MS-B86bl gives monoclinic Hf<sub>2</sub>TiSiO<sub>8</sub> (No. 10) (under 3 GPa pressure) a volume of 10.8 Å³ per atom.

DFT (r2SCAN) gives triclinic Ca<sub>2</sub>MgTl<sub>4</sub>Al<sub>2</sub> (No. 2) (P-1 ordering, 33% unlike pairs) (remark: doubtful: it includes the strain energy of another functional's geometry) a formation energy of -0.15 eV per atom.